Computed values

When Ni$_{5}$Sb (space group No. 65) is calculated with r2SCAN, the number of 3d electrons per nickel atom in filled states is 8.9, the occupied Ni 3d band center relative to the Fermi level is -2.02 eV, the number of 5s electrons per antimony atom in filled states is 1.6, the occupied Sb 5s band center relative to the Fermi level is -11.08 eV, the number of 5p electrons per antimony atom in filled states is 3.6 and the occupied Sb 5p band center relative to the Fermi level is -5.46 eV.
We ran r2SCAN on Lu$_{3}$Ru$_{2}$Cu (space group No. 123) and found that its ρλ product along the least favorable axis is 14.5 ×10⁻¹⁶ Ω m².